DFT results

amorphous InGaZnO4 (cooled at 3 K/ps), In atom (bonded to 6 O; 3.40 Å from the defect) at an O vacancy holding one H (charge +1; as H on metal; the missing O was bonded to 2 Ga and 1 Zn; nearest metals Ga at 1.8 Å, Ga at 2.0 Å, Zn at 2.7 Å, Zn at 2.9 Å and Zn at 3.2 Å) by r²SCAN (remark: such values missed their lab check, which had only other elements; a learned potential made the glass) → ¹¹⁵In C_Q -136 MHz, asymmetry parameter η of the electric field gradient tensor 0.72
In-Zn-O in the amorphous phase (In:Zn at. ratio 2:1), In atom (bonded to 6 O; 3.49 Å from the defect) at an O vacancy holding two H (charge +2; as one H on metal and a hydroxyl; the missing O was bonded to 4 In; nearest metals In at 2.1 Å, In at 2.2 Å, In at 2.7 Å, In at 3.1 Å and In at 3.5 Å) by LAK on r2SCAN geometries (remark: such values missed their lab check, which had only other elements; a learned potential made the glass) → ¹¹⁵In C_Q -165 MHz
amorphous In-Ga-Zn oxide (In:Ga:Zn = 10:1:1), In atom (bonded to 5 O; 2.73 Å from the defect) at an O vacancy holding one H (charge +1; as H on metal; the missing O was bonded to 4 In; nearest metals In at 2.0 Å, In at 2.3 Å, In at 2.6 Å, In at 2.7 Å and Ga at 3.4 Å) by LAK on r2SCAN geometries (remark: such values missed their lab check, which had only other elements; a learned potential made the glass) → ¹¹⁵In C_Q 361 MHz
amorphous oxide with a metal composition of In:Ga:Zn = 2:1:1, In atom (bonded to 5 O at 2.08 to 2.28 Å), defect-free, quenched sample 1 by HSE06 on r2SCAN geometries (remark: such values missed their lab check, which had only other elements; a learned potential made the glass; the sign means little, as η is near 1) → ¹¹⁵In C_Q 150 MHz
In-Ga-O in the amorphous phase (In:Ga at. ratio 3:1), In atom (bonded to 5 O at 2.07 to 2.19 Å), defect-free, quenched sample 3 by HSE06 on r2SCAN geometries (remark: such values missed their lab check, which had only other elements; a learned potential made the glass) → ¹¹⁵In C_Q 265 MHz
amorphous In-Zn oxide (In:Zn = 1:1), In atom (bonded to 5 O; 2.09 Å from the defect) at an O vacancy (charge +2; the missing O was bonded to 2 In and 1 Zn; nearest metals In at 2.1 Å, Zn at 2.2 Å, In at 2.3 Å, Zn at 2.9 Å and In at 2.9 Å) by HSE06 on r2SCAN geometries (remark: such values missed their lab check, which had only other elements; a learned potential made the glass; the sign means little, as η is near 1) → ¹¹⁵In C_Q 271 MHz
In-Zn-O in the amorphous phase (In:Zn at. ratio 5:1), In atom (bonded to 6 O; 3.61 Å from the defect) at interstitial H (charge +1; as a hydroxyl; nearest metals In at 2.4 Å, In at 2.5 Å, In at 2.6 Å, In at 2.8 Å and In at 3.3 Å) by LAK on r2SCAN geometries (remark: such values missed their lab check, which had only other elements; a learned potential made the glass) → ¹¹⁵In C_Q -100 MHz
amorphous oxide with a metal composition of In:Ga:Zn = 4:1:1, In atom (bonded to 5 O; 2.47 Å from the defect) at an O vacancy holding two H (charge +2; as one H on metal and a hydroxyl; the missing O was bonded to 3 In and 1 Zn; nearest metals Zn at 1.9 Å, In at 2.1 Å, In at 2.2 Å, In at 2.4 Å and In at 3.6 Å) by HSE06 on r2SCAN geometries (remark: such values missed their lab check, which had only other elements; a learned potential made the glass; the sign means little, as η is near 1) → ¹¹⁵In C_Q -256 MHz
amorphous oxide with a metal composition of In:Ga:Zn = 3:1:2, In atom (bonded to 5 O at 2.07 to 2.23 Å) (the higher in coupling of 2 such), defect-free, quenched sample 2 by LAK on r2SCAN geometries (remark: such values missed their lab check, which had only other elements; a learned potential made the glass) → ¹¹⁵In C_Q 326 MHz
amorphous oxide with a metal composition of In:Ga:Zn = 1:4:1, In atom (bonded to 5 O; 3.36 Å from the defect) at an O vacancy (charge 0; the missing O was bonded to 1 In and 2 Ga; nearest metals Ga at 1.3 Å, Ga at 1.6 Å, In at 2.2 Å, In at 3.4 Å and Ga at 3.4 Å) by LAK on r2SCAN geometries (remark: such values missed their lab check, which had only other elements; a learned potential made the glass) → ¹¹⁵In C_Q 232 MHz
amorphous oxide with a metal composition of In:Ga:Zn = 2:2:1, In atom (bonded to 6 O at 2.07 to 2.57 Å), defect-free, quenched sample 1 by r2SCAN with semicore states (remark: such values missed their lab check, which had only other elements; a learned potential made the glass) → ¹¹⁵In C_Q 227 MHz
amorphous oxide with a metal composition of In:Ga:Zn = 1:2:1, In atom (with a share of the trapped electrons; neighbours O at 2.18, 2.22, 2.32 and 2.38 Å; nearest metal Zn at 2.67 Å; 1.62 Å from the defect) at an O vacancy holding one H (charge -1; as H on metal; the missing O was bonded to 3 Ga; nearest metals In at 1.6 Å, Zn at 1.7 Å, In at 2.6 Å, Ga at 2.7 Å and Zn at 3.9 Å) by LAK on r2SCAN geometries (remark: such values missed their lab check, which had only other elements; a learned potential made the glass; metals trap two of the electrons, and in HSE06 such forms are almost never as stable as charge +1) → ¹¹⁵In C_Q -302 MHz, asymmetry parameter η of the electric field gradient tensor 0.41
glassy In2O3, In atom (bonded to 5 O and 1 H; to 6 O without the defect; 2.18 Å from the defect) at an O vacancy holding one H (charge +1; as H on metal; the missing O was bonded to 3 In; nearest metals In at 2.0 Å, In at 2.2 Å, In at 2.5 Å, In at 3.2 Å and In at 3.7 Å) by HSE06 on r2SCAN geometries (remark: such values missed their lab check, which had only other elements; a learned potential made the glass) → ¹¹⁵In C_Q -181 MHz
amorphous oxide with a metal composition of In:Ga:Zn = 1:3:2, In atom (bonded to 6 O at 2.10 to 2.47 Å), defect-free, quenched sample 1 by r2SCAN with semicore states (remark: such values missed their lab check, which had only other elements; a learned potential made the glass; the sign means little, as η is near 1) → ¹¹⁵In C_Q 211 MHz
amorphous oxide with a metal composition of In:Ga:Zn = 2:1:2, In atom (bonded to 5 O; 3.82 Å from the defect) (the lower in coupling of 2 such) at interstitial H (charge -1; as H on metal; nearest metals Zn at 1.7 Å, Zn at 1.7 Å, In at 2.7 Å, In at 3.2 Å and Zn at 3.4 Å) by LAK on r2SCAN geometries (remark: such values missed their lab check, which had only other elements; a learned potential made the glass; usually not the lowest form at this charge) → ¹¹⁵In C_Q -237 MHz
amorphous oxide with a metal composition of In:Ga:Zn = 5:1:6, In atom (bonded to 5 O; to 6 O without the defect; 2.25 Å from the defect) at an O vacancy (charge +2; the missing O was bonded to 4 In; nearest metals In at 1.8 Å, In at 2.2 Å, In at 2.2 Å, In at 2.8 Å and In at 3.6 Å) by r²SCAN (remark: such values missed their lab check, which had only other elements; a learned potential made the glass; includes a lasting rearrangement of the glass) → ¹¹⁵In C_Q 169 MHz, asymmetry parameter η of the electric field gradient tensor 0.18
amorphous oxide with a metal composition of In:Ga:Zn = 3:1:1, In atom (bonded to 5 O at 2.05 to 2.28 Å), defect-free, quenched sample 3 by LAK on r2SCAN geometries (remark: such values missed their lab check, which had only other elements; a learned potential made the glass; the sign means little, as η is near 1) → ¹¹⁵In C_Q -229 MHz
In-Ga-O in the amorphous phase (In:Ga at. ratio 1:1), In atom (neighbours O at 2.09, 2.10, 2.11, 2.28 and 2.36 Å; nearest metal Ga at 2.81 Å; 2.66 Å from the defect) at interstitial H (charge +1; as a hydroxyl; nearest metals In at 2.7 Å, In at 2.7 Å, Ga at 2.8 Å, In at 2.8 Å and In at 2.9 Å) by r²SCAN (remark: such values missed their lab check, which had only other elements; a learned potential made the glass; includes a lasting rearrangement of the glass) → ¹¹⁵In C_Q 289 MHz, asymmetry parameter η of the electric field gradient tensor 0.80
In-Ga-O in the amorphous phase (In:Ga at. ratio 2:1), In atom (bonded to 6 O; 3.35 Å from the defect) at interstitial H (charge -1; as H on metal; nearest metals Ga at 1.8 Å, In at 1.8 Å, In at 2.9 Å, Ga at 3.0 Å and Ga at 3.3 Å) by r²SCAN (remark: such values missed their lab check, which had only other elements; a learned potential made the glass; usually not the lowest form at this charge) → ¹¹⁵In C_Q 186 MHz, asymmetry parameter η of the electric field gradient tensor 0.45
In-Ga-O in the amorphous phase (In:Ga at. ratio 1:5), In atom (neighbours O at 2.07, 2.12, 2.13, 2.14, 2.26 and 2.64 Å; nearest metal Ga at 3.03 Å; 2.43 Å from the defect) at interstitial H (charge +1; as a hydroxyl; nearest metals In at 2.4 Å, Ga at 2.5 Å, In at 2.6 Å, Ga at 3.0 Å and Ga at 3.4 Å) by HSE06 on r2SCAN geometries (remark: such values missed their lab check, which had only other elements; a learned potential made the glass) → ¹¹⁵In C_Q 377 MHz, asymmetry parameter η of the electric field gradient tensor 0.25
In-Zn-O in the amorphous phase (In:Zn at. ratio 1:2), In atom (bonded to 6 O; 3.69 Å from the defect) at an O vacancy holding two H (charge +2; as one H on metal and a hydroxyl; the missing O was bonded to 2 In and 2 Zn; nearest metals Zn at 1.9 Å, In at 2.0 Å, In at 2.3 Å, Zn at 3.0 Å and Zn at 3.5 Å) by HSE06 on r2SCAN geometries (remark: such values missed their lab check, which had only other elements; a learned potential made the glass) → ¹¹⁵In C_Q 282 MHz
amorphous oxide with a metal composition of In:Ga:Zn = 3:2:1, In atom (bonded to 5 O and 1 H; to 5 O without the defect; 1.97 Å from the defect) at an O vacancy holding one H (charge +1; as H on metal; the missing O was bonded to 2 In and 2 Ga; nearest metals Ga at 2.1 Å, In at 2.2 Å, In at 2.2 Å, Ga at 2.4 Å and In at 3.5 Å) by HSE06 on r2SCAN geometries (remark: such values missed their lab check, which had only other elements; a learned potential made the glass) → ¹¹⁵In C_Q -222 MHz